Simulation summary

Q: What does PBE give for the (001) Ga1 Hg1 surface (space group P2_13) (11.4 Å thin film)?
A: The mean nearest-neighbour distance is 2.775 Å, the vertical distance between the film's topmost and bottommost nuclei is 9.409 Å and the closest atom–atom distance is 2.626 Å.

Task: estimate the r²SCAN result for the (10-11) surface of AlB2-type NbB2 (space group P6/mmm) (8.3 Å film).
Answer: mean nearest-neighbour distance 1.953 Å, vertical distance between the film's topmost and bottommost nuclei 6.832 Å and closest atom–atom distance 1.706 Å

Task: estimate the PBE result for the (100) Nb1 P2 Ta1 surface (space group Imm2) (6.7 Å thin film).
Answer: mean nearest-neighbour distance 2.465 Å, vertical distance between the film's topmost and bottommost nuclei 5.277 Å and closest atom–atom distance 2.396 Å

Q: What does PBEsol give for the (10-10) N3 Nb1 Ta2 surface (space group P-62m) (4.5 Å thin film)?
A: The mean nearest-neighbour distance is 2.003 Å, the vertical distance between the film's topmost and bottommost nuclei is 3.425 Å and the closest atom–atom distance is 1.990 Å.